First-principles data

hybrid DFT (HSE06) predicts that Ni2CuGa3 (space group P-3m1) has an average volume per atom of 12.4 Å^3/atom.
hybrid DFT (HSE06) gives SrCa2SiCl2 (space group #71) an average volume per atom of 28.6 Å^3/atom.
DFT (r2SCAN) gives ordered Sr0.75Ca0.25O (space group #221) an average volume per atom of 16.4 Å^3/atom.
HSE12 gives Ti2Cr (space group #63) an average volume per atom of 15.1 Å^3/atom.